DFT results

Within PBEsol+D3(BJ), InSbSe (Cm) is found to have a calculated smallest direct gap of 1.277 eV.

SrCaMnBiO6 (Cm) was studied in r²SCAN, where its density equals 6.311 g/cm³, its mean distance to the nearest neighbour equals 2.051 Å, its lattice constant a equals 9.691 Å, its lattice constant b equals 5.648 Å, its lattice constant c equals 5.703 Å and its β of the conventional cell equals 124.7 °.

A (100) slab of YNiSiN (P4/nmm) (7.2 Å film) was studied in mBEEF, where its work function equals 3.64 eV.

Within vdW-DF-C09, Hf2MoO6 (C2/m) is found to have a largest spin moment on one atom of 1.584 μB.

A (010) slab of Mn2ZrWO8 (Cmmm) (7.0 Å film) was studied in GGA-PBEsol (remark: not the ground state), where its magnetic moment equals 0.67 μB/atom.

Within r2SCAN+D3(BJ), Y2H2ClI3 (P3m1) is found to have a lattice constant a of 3.929 Å and a lattice constant c of 14.86 Å.

A (001) slab of MgCu4P2 (P4_2/mnm) (3.7 Å film) was studied in GGA-PBEsol, where its calculated band gap equals 0.00 eV.

The (11-20) surface of KInO2 (P63/mmc) (6.6 Å film) was studied in GGA-PBEsol, where its electron affinity equals 2.39 eV.

Substitutional lanthanum on the strontium site in Sr2Pd6BSi (R-3m) (1 in 8) was studied in vdW-DF-C09, where its density of states within about 0.4 eV of the Fermi level equals 0.419 states/eV per atom.

Substitutional tantalum on the molybdenum site in V2WMoTe8 (P3m1) (1 in 4) was studied in r2SCAN+rVV10, where its lattice constant a equals 3.585 Å, its lattice constant c equals 27.99 Å, its mean distance from the doped site to its 6 nearest neighbours equals 2.761 Å and its change in volume per atom equals 0.188 %.

Within r²SCAN, a (110) film of CaSnO3 (about 12 Å thick (on the ordered crystal's own axes)) is found to have a calculated band gap of 2.19 eV.

Substitutional cadmium on the indium site in SrIr2In2 (I4/mmm) (1 in 10) was studied in optB88-vdW, where its density of states within about 0.4 eV of the Fermi level equals 0.511 states/eV per atom.